Computed values

Formula  Space group  System  Theory  Remark  ΔEf [eV]
lanthanum yttrium indium telluride La2YIn3Te6  #12  point defect Te_i^×, 36-atom host supercell, chemical potentials taken from the elemental phases  TM  doubtful: it includes the strain energy of another functional's geometry  0.64
Mg2Pd3Sb  P-3m1  neutral Pd-on-Mg antisite (site 1 of 3), 36-atom cell, from the pure elements  LAK  doubtful: it includes the strain energy of another functional's geometry  0.83
Ba3In3Ga2  P63/mmc  neutral N interstitial, 32-atom cell, from the pure elements  vdW-DF  doubtful: it includes the strain energy of another functional's geometry  -0.42
Sc4As2SeS  #10  point defect V_As^× (site 1 of 2), 32-atom host supercell, chemical potentials taken from the elemental phases  PBEsol  -  3.25
Ta2V3W  R-3m  neutral O interstitial, 24-atom cell, from the pure elements  PBEsol  -  -2.19
hafnium indium nitride Hf3InN  #63  point defect V_Hf^× (15-fold site), 30-atom host supercell, chemical potentials taken from the elemental phases  PBEsol  -  3.13
Ti4InSbN2  P-6m2  neutral N interstitial, 32-atom cell, from the pure elements  PET-OMAD-S (machine-learned potential)  -  -0.04
Al3N2As  #156  point defect V_N^× (site 3 of 4), 36-atom host supercell, chemical potentials taken from the elemental phases  rev-vdW-DF2  doubtful: it includes the strain energy of another functional's geometry  5.00
niobium aluminum antimonide Nb2AlSb3  #115  point defect Al_Sb^× (8-fold site), 24-atom host supercell, chemical potentials taken from the elemental phases  PBEsol  -  0.04
Y-Rh-Ga-Al compound YRh4Ga2Al  #166  point defect V_Y^×, 32-atom host supercell, chemical potentials taken from the elemental phases  PET-OMat-S (machine-learned potential)  -  2.78
AlGa3N3As  #8  point defect F_i^×, 32-atom host supercell, chemical potentials taken from the elemental phases  HSE06  doubtful: it includes the strain energy of another functional's geometry  -2.04
Bi3AsSe2  #15  point defect V_Bi^× (site 2 of 2), 36-atom host supercell, chemical potentials taken from the elemental phases  r2SCAN+SOC  doubtful: it includes the strain energy of another functional's geometry  0.21
VW  Pm-3m  neutral B interstitial, 32-atom cell, W-rich  WC  doubtful: it includes the strain energy of another functional's geometry  0.73
Cr-Pd-Bi compound CrPd12Bi3  #123  point defect V_Pd^× (site 1 of 5), 32-atom host supercell, chemical potentials taken from the elemental phases  r2SCAN  -  1.76
Sr-La-Ag-Al compound SrLa2Ag2Al7  #12  point defect V_Al^× (6-fold site), 36-atom host supercell, chemical potentials taken from the elemental phases  HSE06  doubtful: it includes the strain energy of another functional's geometry  2.17
Sr-Mg-Zn compound SrMg4Zn  #51  point defect V_Sr^×, 48-atom host supercell, chemical potentials taken from the elemental phases  r2SCAN  -  2.18
CsCu3S2  P-3m1  neutral S vacancy, 36-atom cell, from the pure elements  PBEsol  -  3.06
Ta2WSe2Te4  P3m1  neutral Ta vacancy (site 2 of 2), 36-atom cell, from the pure elements  OFR2  doubtful: it includes the strain energy of another functional's geometry  1.83
Mg-Ga-Al compound MgGa2Al2  #139  point defect V_Mg^×, 45-atom host supercell, chemical potentials taken from the elemental phases  PBEsol  -  0.79
hafnium gallium carbide Hf2GaC  #160  point defect Ga_C^×, 28-atom host supercell, chemical potentials taken from the elemental phases  MS1  doubtful: it includes the strain energy of another functional's geometry  4.06
Sr-Pt-Au-In compound SrPtAuIn  #160  point defect V_Pt^×, 32-atom host supercell, chemical potentials taken from the elemental phases  r2SCAN  -  1.02
Ti-Fe-Pd compound TiFePd4  #65  point defect Pd_Fe^×, 36-atom host supercell, chemical potentials taken from the elemental phases  r2SCAN  doubtful  -0.56
Zr-Pd-Ag compound ZrPdAg  #194  point defect Zr_Pd^×, 36-atom host supercell, chemical potentials taken from the elemental phases  mBEEF  doubtful: it includes the strain energy of another functional's geometry  2.56
Ga3PAs2  #6  point defect V_As^× (site 3 of 4), 24-atom host supercell, chemical potentials taken from the elemental phases  PET-MAD-S 1.6 (machine-learned potential)  -  3.49